Crystal & Case & Functional & Remark & Energy of segregation from the centre of the film (negative if favourable) [eV per Sm] \\
\hline
a free-standing (100) film of 6 cation layers cut from polar orthorhombic (Pca21) HfO2 & polar axis c, 1×2 cell, bare, doped with 2 Sm for Hf and 1 O vacancy per 51 Å² cell, dopants in the outermost cation layer & r2SCAN+rVV10 & this method missed its lab check; the doped film is only metastable; the doped film is only metastable with the dopants in the middle; includes a rearrangement of a face with the dopants in the middle & -0.937 \\